Formula & Symmetry & experiment & Theory & Formation enthalpy [eV per atom] \\
\hline
CdIBr & Pmmn, #59 & - & r2SCAN+D4 & -0.84 \\
yttrium cobalt oxide (YCo$_3$O$_6$) & C2/m, #12 & - & r²SCAN & -1.96 \\
yttrium iron boride (YFe$_2$B$_2$) & I4/mmm, #139 & - & GGA-PBEsol & -0.49 \\
Sr$_3$LaSbTe$_3$ & P4/mmm, #123 & - & r2SCAN+rVV10 & -1.89 \\
Rb2ZnTe2 & Pmmn & - & r2SCAN+rVV10 & -0.97 \\
Hg$_3$Ga$_2$Te$_5$Br$_2$ & P1, #1 & - & r2SCAN+rVV10 & -0.38 \\
LuPtPb & F-43m & - & r²SCAN & -0.93 \\
cesium palladium thallium telluride (CsPd$_5$TlTe$_2$) & P4/mmm, #123 & - & r2SCAN+rVV10 & -0.38 \\
SnICl & Pnma & - & rev-vdW-DF2 & -0.87 \\
copper telluride (Cu$_2$Te) & P-3m1, #164 & Cu2Te (phase not stated): formation enthalpy -10 kcal/mol (298 K) & r2SCAN+rVV10 & -0.04 \\
intermetallic K$_2$Ba$_2$Pt & P6$_3$/mmc, #194 & - & r²SCAN & -0.33 \\
Cs$_2$GeSe$_3$ & C2/m, #12 & - & r2SCAN+rVV10 & -1.07 \\
MgSiO$_3$ & Pbcn, #60 & formation enthalpy -3086.2 kJ/mol for Mg2Si2O6 (protoenstatite, 298 K) & r²SCAN & -3.06 \\
intermetallic K$_2$AuTl & Cmcm, #63 & - & r²SCAN & -0.18 \\
molybdenum silicide (Mo$_5$Si$_3$) & P6$_3$/mcm, #193 & Mo5Si3 (I4/mcm): formation enthalpy -285 kJ/mol (298 K) & r²SCAN & -0.30 \\
calcium uranium nitride (Ca$_3$UN$_4$) & I4/mmm, #139 & - & r2SCAN+rVV10 & -1.55 \\
β-Mg3As2 & P-3m1 & Mg3As2 (phase not stated): formation enthalpy -440 kJ/mol (298 K, Knudsen effusion mass spectrometry) & HSE & -0.72 \\
zirconium nitride (Zr$_3$N$_2$) & Fddd, #70 & - & r²SCAN & -1.60 \\
intermetallic Na$_5$LiBi$_2$ & R-3m, #166 & - & r2SCAN+rVV10 & -0.46 \\
Li$_2$CaSiO$_4$ & Pmn2$_1$, #31 & - & r²SCAN & -2.90 \\
potassium copper oxide (K$_3$CuO) & Pm-3m, #221 & - & r²SCAN & -0.46 \\
sodium indium tantalum sulfide (NaInTa$_2$S$_4$) & R-3m, #166 & - & r2SCAN+rVV10 & -1.20 \\
zinc zirconium telluride (ZnZrTe) & P4/nmm, #129 & - & r2SCAN+D4 & -0.50 \\
Zr2CS MAX phase & P63/mmc & - & r²SCAN & -1.55 \\